Computed values

Crystal, Symmetry, Theory, Result
RuMnCaSrO6, P2_1, r²SCAN+U, mean Bader basin volume V_Bader of Sr 14.9 Å3; mean Bader basin volume V_Bader of Ca 11.4 Å3; mean Bader basin volume V_Bader of Mn 7.4 Å3; mean Bader basin volume V_Bader of Ru 9.8 Å3; mean Bader basin volume V_Bader of O 12.1 Å3
KNaIrF6, P312, r2SCAN, mean Bader basin volume V_Bader of K 20.4 Å3; mean Bader basin volume V_Bader of Na 8.3 Å3; mean Bader basin volume V_Bader of Ir 12.3 Å3; mean Bader basin volume V_Bader of F 17.0 Å3
C28H26CuN4O10, P-1, r²SCAN+rVV10, mean Bader basin volume V_Bader of N 14.8 Å3; mean Bader basin volume V_Bader of H 4.9 Å3; mean Bader basin volume V_Bader of Cu 9.4 Å3; mean Bader basin volume V_Bader of C 9.7 Å3; mean Bader basin volume V_Bader of O 17.3 Å3
Pt12Co3V, P4/mmm, r2SCAN, mean Bader basin volume V_Bader of V 8.9 Å3; mean Bader basin volume V_Bader of Co 9.8 Å3; mean Bader basin volume V_Bader of Pt 16.2 Å3
YbRbSiS4, P2_12_12_1, r²SCAN+rVV10, mean Bader basin volume V_Bader of Rb 28.4 Å3; mean Bader basin volume V_Bader of Yb 14.7 Å3; mean Bader basin volume V_Bader of Si 5.3 Å3; mean Bader basin volume V_Bader of S 31.5 Å3
Rh2FeLa6, P2_1/c, r2SCAN, mean Bader basin volume V_Bader of La 29.8 Å3; mean Bader basin volume V_Bader of Fe 22.2 Å3; mean Bader basin volume V_Bader of Rh 32.2 Å3
La8Ge5S, I-4, r2SCAN, mean Bader basin volume V_Bader of La 24.9 Å3; mean Bader basin volume V_Bader of Ge 34.8 Å3; mean Bader basin volume V_Bader of S 29.8 Å3
C20H14Cl6Hg3N4, P-1, r²SCAN+rVV10, mean Bader basin volume V_Bader of Hg 21.8 Å3; mean Bader basin volume V_Bader of C 10.4 Å3; mean Bader basin volume V_Bader of N 13.5 Å3; mean Bader basin volume V_Bader of H 6.6 Å3; mean Bader basin volume V_Bader of Cl 31.3 Å3
Au5Ag4Mg, P4/mmm, r2SCAN, mean Bader basin volume V_Bader of Mg 5.7 Å3; mean Bader basin volume V_Bader of Ag 16.1 Å3; mean Bader basin volume V_Bader of Au 21.1 Å3
Al4NiCa, Pmma, r2SCAN, mean Bader basin volume V_Bader of Ca 13.9 Å3; mean Bader basin volume V_Bader of Ni 30.7 Å3; mean Bader basin volume V_Bader of Al 15.0 Å3
InTl2RbCl6, R-3, r²SCAN+rVV10, mean Bader basin volume V_Bader of Rb 27.9 Å3; mean Bader basin volume V_Bader of Tl 35.1 Å3; mean Bader basin volume V_Bader of In 13.3 Å3; mean Bader basin volume V_Bader of Cl 32.5 Å3
Ir3Ca4, C2/c, r2SCAN, mean Bader basin volume V_Bader of Ca 16.0 Å3; mean Bader basin volume V_Bader of Ir 36.7 Å3